DFT-PBEsol gives rhombohedral Zn3CdSTe3 in R3m, #160 a stiffness matrix element C13 of 35.08 GPa, a stiffness matrix element C33 of 92.85 GPa, a stiffness matrix element C44 of 19.77 GPa, a Poisson's ratio from the Hill-averaged bulk and shear moduli of 0.317, a longitudinal wave velocity of the polycrystalline aggregate of 3.853 km s⁻¹ and a vt (polycrystal) of 1.996 km s⁻¹.
DFT-PBEsol predicts that tetragonal AgPtHf in I4mm, #107 has a stiffness matrix element C13 of 117.6 GPa, a stiffness matrix element C33 of 276.0 GPa, a stiffness matrix element C44 of 76.31 GPa and a Poisson's ratio from the Hill-averaged bulk and shear moduli of 0.330.
DFT-PBEsol gives hexagonal Mg2Ba2P2O in P6_3/mmc, #194 a stiffness matrix element C13 of 29.66 GPa, a stiffness matrix element C33 of 88.84 GPa, a stiffness matrix element C44 of 43.01 GPa, a Poisson's ratio from the Hill-averaged bulk and shear moduli of 0.258, a longitudinal wave velocity of the polycrystalline aggregate of 4.971 km s⁻¹ and a vt (polycrystal) of 2.838 km s⁻¹.
HISS predicts that tetragonal NiPt2W in I4/mmm, #139 has a stiffness matrix element C13 of 253.4 GPa, a stiffness matrix element C33 of 487.9 GPa, a stiffness matrix element C44 of 175.8 GPa, a Poisson's ratio from the Hill-averaged bulk and shear moduli of 0.315, a longitudinal wave velocity of the polycrystalline aggregate of 5.168 km s⁻¹ and a vt (polycrystal) of 2.686 km s⁻¹.
DFT-HSE06 predicts that tetragonal ScZn2LiO4 in I-42m, #121 has a stiffness matrix element C13 of 95.36 GPa, a stiffness matrix element C33 of 146.0 GPa, a stiffness matrix element C44 of 57.47 GPa and a Poisson's ratio from the Hill-averaged bulk and shear moduli of 0.346.
DFT-PBEsol predicts that tetragonal InWTi2 in P4/mmm, #123 has a stiffness matrix element C13 of 106.8 GPa, a stiffness matrix element C33 of 182.7 GPa, a stiffness matrix element C44 of 81.47 GPa, a Drude plasma energy ħω_p averaged over directions of 3.790 eV, an in-plane Drude plasma frequency of 3.969 eV and a Drude plasma frequency for light polarized along c of 3.405 eV.
DFT-PBEsol gives tetragonal Au2SrP in I-4m2, #119 a stiffness matrix element C13 of 48.44 GPa, a stiffness matrix element C33 of 141.6 GPa, a stiffness matrix element C44 of 5.44 GPa, a Drude plasma energy ħω_p averaged over directions of 3.357 eV, an in-plane Drude plasma frequency of 2.897 eV and a Drude plasma frequency for light polarized along c of 4.128 eV.
DFT-PBEsol predicts that PtAg3 in P4/mmm has a stiffness matrix element C13 of 131.4 GPa, a stiffness matrix element C33 of 177.5 GPa, a stiffness matrix element C44 of 61.05 GPa, a Poisson's ratio from the Hill-averaged bulk and shear moduli of 0.368, a longitudinal wave velocity of the polycrystalline aggregate of 3.947 km s⁻¹ and a vt (polycrystal) of 1.803 km s⁻¹.
DFT-PBEsol gives Sc2PSe in P4/mmm a stiffness matrix element C13 of 28.43 GPa, a stiffness matrix element C33 of 246.1 GPa, a stiffness matrix element C44 of 46.58 GPa, a Poisson's ratio from the Hill-averaged bulk and shear moduli of 0.235, a longitudinal wave velocity of the polycrystalline aggregate of 6.487 km s⁻¹ and a vt (polycrystal) of 3.817 km s⁻¹.
DFT-PBEsol gives hexagonal NaBC in P-6m2, #187 a stiffness matrix element C13 of 4.16 GPa, a stiffness matrix element C33 of 220.7 GPa, a stiffness matrix element C44 of 47.75 GPa, a Poisson's ratio from the Hill-averaged bulk and shear moduli of 0.186, a longitudinal wave velocity of the polycrystalline aggregate of 10.37 km s⁻¹ and a vt (polycrystal) of 6.438 km s⁻¹.
BEEF-vdW predicts that rhombohedral BiMgO3 in R-3, #148 has a stiffness matrix element C13 of 63.06 GPa, a stiffness matrix element C33 of 179.3 GPa, a stiffness matrix element C44 of 58.92 GPa, a Poisson's ratio from the Hill-averaged bulk and shear moduli of 0.259, a longitudinal wave velocity of the polycrystalline aggregate of 5.425 km s⁻¹ and a vt (polycrystal) of 3.092 km s⁻¹.
HISS gives tetragonal PdMoNb2 in P4/mmm, #123 a stiffness matrix element C13 of 158.9 GPa, a stiffness matrix element C33 of 293.8 GPa, a stiffness matrix element C44 of 63.59 GPa, a Poisson's ratio from the Hill-averaged bulk and shear moduli of 0.368, a longitudinal wave velocity of the polycrystalline aggregate of 5.566 km s⁻¹ and a vt (polycrystal) of 2.542 km s⁻¹.
DFT-PBEsol predicts that trigonal Ba3OSe2 in P-3m1, #164 has a stiffness matrix element C13 of 33.60 GPa, a stiffness matrix element C33 of 73.69 GPa, a stiffness matrix element C44 of 31.72 GPa, a Poisson's ratio from the Hill-averaged bulk and shear moduli of 0.332, a longitudinal wave velocity of the polycrystalline aggregate of 3.582 km s⁻¹ and a vt (polycrystal) of 1.797 km s⁻¹.
optPBE-vdW predicts that tetragonal AgSrO2 in P4/mmm, #123 has a stiffness matrix element C13 of 24.45 GPa, a stiffness matrix element C33 of 132.9 GPa, a stiffness matrix element C44 of 24.32 GPa, a Poisson's ratio from the Hill-averaged bulk and shear moduli of 0.284, a longitudinal wave velocity of the polycrystalline aggregate of 5.065 km s⁻¹ and a vt (polycrystal) of 2.781 km s⁻¹.
DFT-PBEsol predicts that NbIr2Ga in I4/mmm has a stiffness matrix element C13 of 210.0 GPa, a stiffness matrix element C33 of 418.7 GPa, a stiffness matrix element C44 of 75.50 GPa, a Poisson's ratio from the Hill-averaged bulk and shear moduli of 0.363, a longitudinal wave velocity of the polycrystalline aggregate of 4.965 km s⁻¹ and a vt (polycrystal) of 2.305 km s⁻¹.
DFT-PBEsol predicts that rhombohedral Al5In2As4P3 in R3m, #160 has a stiffness matrix element C13 of 39.46 GPa, a stiffness matrix element C33 of 140.6 GPa, a stiffness matrix element C44 of 32.78 GPa, a Poisson's ratio from the Hill-averaged bulk and shear moduli of 0.279, a theoretical Vickers hardness (Hv, empirical model) of 5.670 GPa and a longitudinal wave velocity of the polycrystalline aggregate of 5.620 km s⁻¹.